First-principles data

free pair of neutral tellurium and tungsten atoms, lowest electronic state found, relative to the separate atoms by scalar-relativistic ωB97M-V (remark: not checked against measurements) → interaction energy at a separation of 0.9 Å 470.1 eV, interaction energy at a separation of 1 Å 300.1 eV
free pair of neutral calcium and zinc atoms, lowest electronic state found, relative to the separate atoms by scalar-relativistic PBE0 (remark: not checked against measurements) → interaction energy at a separation of 0.5 Å 1115.8 eV, interaction energy at a separation of 0.6 Å 587.3 eV, interaction energy at a separation of 0.7 Å 334.8 eV, interaction energy at a separation of 0.8 Å 205.5 eV, interaction energy at a separation of 0.9 Å 132.6 eV, interaction energy at a separation of 1 Å 87.44 eV
an isolated pair of neutral O and Cd atoms, lowest electronic state found, relative to the separate atoms by scalar-relativistic ωB97M-V (remark: not checked against measurements) → interaction energy at a separation of 0.5 Å 779.7 eV, interaction energy at a separation of 0.6 Å 427.9 eV, interaction energy at a separation of 0.7 Å 245.1 eV, interaction energy at a separation of 0.8 Å 146.2 eV, interaction energy at a separation of 0.9 Å 89.38 eV, interaction energy at a separation of 1 Å 55.00 eV
an isolated pair of neutral Cr and Br atoms, lowest electronic state found, relative to the separate atoms by scalar-relativistic LDA (remark: not checked against measurements) → interaction energy at a separation of 2 Å -3.296 eV
an isolated pair of neutral Sc and Co atoms, lowest electronic state found, relative to the separate atoms by scalar-relativistic MP2 (remark: not checked against measurements) → interaction energy at a separation of 0.5 Å 1046.5 eV, interaction energy at a separation of 0.6 Å 534.1 eV, interaction energy at a separation of 0.7 Å 282.3 eV, interaction energy at a separation of 0.8 Å 156.4 eV, interaction energy at a separation of 0.9 Å 89.06 eV, interaction energy at a separation of 1 Å 49.82 eV
an isolated pair of neutral Si and V atoms, lowest electronic state found, relative to the separate atoms by scalar-relativistic CCSD(T) (remark: not checked against measurements) → interaction energy at a separation of 0.45 Å 938.7 eV, interaction energy at a separation of 0.5 Å 697.6 eV, interaction energy at a separation of 0.6 Å 415.8 eV, interaction energy at a separation of 0.7 Å 266.9 eV, interaction energy at a separation of 0.8 Å 173.7 eV, interaction energy at a separation of 0.9 Å 108.6 eV
an isolated pair of neutral C and Ga atoms, lowest electronic state found, relative to the separate atoms by scalar-relativistic ωB97M-V (remark: not checked against measurements) → interaction energy at a separation of 0.9 Å 46.40 eV, interaction energy at a separation of 1 Å 29.17 eV, interaction energy at a separation of 1.1 Å 17.80 eV, interaction energy at a separation of 1.2 Å 10.26 eV, interaction energy at a separation of 1.3 Å 5.340 eV, interaction energy at a separation of 1.4 Å 2.215 eV
an isolated pair of neutral Cl and Au atoms, lowest electronic state found, relative to the separate atoms by scalar-relativistic r2SCAN (remark: not checked against measurements) → interaction energy at a separation of 0.3 Å 7823.3 eV, interaction energy at a separation of 0.35 Å 5262.2 eV, interaction energy at a separation of 0.4 Å 3650.6 eV, interaction energy at a separation of 0.45 Å 2584.8 eV, interaction energy at a separation of 0.5 Å 1872.1 eV, interaction energy at a separation of 0.6 Å 1049.5 eV
an isolated pair of neutral Ru and W atoms, lowest electronic state found, relative to the separate atoms by scalar-relativistic PBE0 (remark: not checked against measurements) → interaction energy at a separation of 0.35 Å 10804.1 eV, interaction energy at a separation of 0.4 Å 7389.6 eV, interaction energy at a separation of 0.45 Å 5138.2 eV, interaction energy at a separation of 0.5 Å 3613.8 eV, interaction energy at a separation of 0.6 Å 1924.5 eV, interaction energy at a separation of 0.7 Å 1095.1 eV
free pair of neutral chromium and lead atoms, lowest electronic state found, relative to the separate atoms by scalar-relativistic PBE0 (remark: not checked against measurements) → interaction energy at a separation of 0.3 Å 10857.9 eV, interaction energy at a separation of 0.35 Å 7207.2 eV, interaction energy at a separation of 0.4 Å 4917.8 eV, interaction energy at a separation of 0.45 Å 3477.7 eV, interaction energy at a separation of 0.5 Å 2529.4 eV, interaction energy at a separation of 0.6 Å 1386.6 eV
free pair of neutral calcium and gold atoms, lowest electronic state found, relative to the separate atoms by scalar-relativistic MP2 (remark: not checked against measurements) → interaction energy at a separation of 1.1 Å 101.1 eV, interaction energy at a separation of 1.2 Å 65.37 eV, interaction energy at a separation of 1.3 Å 42.37 eV, interaction energy at a separation of 1.4 Å 27.45 eV, interaction energy at a separation of 1.5 Å 17.74 eV, interaction energy at a separation of 1.6 Å 11.13 eV
free pair of neutral strontium and cadmium atoms, lowest electronic state found, relative to the separate atoms by scalar-relativistic ωB97M-V (remark: not checked against measurements) → interaction energy at a separation of 3.5 Å 0.023 eV
an isolated pair of neutral Rh and W atoms, lowest electronic state found, relative to the separate atoms by scalar-relativistic ωB97M-V (remark: not checked against measurements) → interaction energy at a separation of 0.4 Å 7529.6 eV, interaction energy at a separation of 0.45 Å 5220.8 eV, interaction energy at a separation of 0.5 Å 3676.0 eV, interaction energy at a separation of 0.6 Å 1966.5 eV, interaction energy at a separation of 0.7 Å 1120.5 eV, interaction energy at a separation of 0.8 Å 650.5 eV
free pair of neutral magnesium and nickel atoms, lowest electronic state found, relative to the separate atoms by scalar-relativistic LDA (remark: not checked against measurements) → interaction energy at a separation of 1.6 Å 1.536 eV, interaction energy at a separation of 1.8 Å -0.461 eV, interaction energy at a separation of 2 Å -1.210 eV, interaction energy at a separation of 2.2 Å -1.534 eV
free pair of neutral beryllium and iron atoms, lowest electronic state found, relative to the separate atoms by scalar-relativistic PBE0 (remark: not checked against measurements) → interaction energy at a separation of 0.8 Å 44.86 eV, interaction energy at a separation of 0.9 Å 26.55 eV, interaction energy at a separation of 1 Å 16.34 eV, interaction energy at a separation of 1.1 Å 10.51 eV, interaction energy at a separation of 1.2 Å 6.610 eV, interaction energy at a separation of 1.3 Å 4.062 eV
free pair of neutral potassium and gallium atoms, lowest electronic state found, relative to the separate atoms by scalar-relativistic CCSD(T) (remark: not checked against measurements) → interaction energy at a separation of 0.2 Å 10953.4 eV, interaction energy at a separation of 0.25 Å 6701.2 eV, interaction energy at a separation of 0.3 Å 4320.1 eV, interaction energy at a separation of 0.35 Å 2935.7 eV, interaction energy at a separation of 0.4 Å 2091.5 eV, interaction energy at a separation of 0.45 Å 1540.1 eV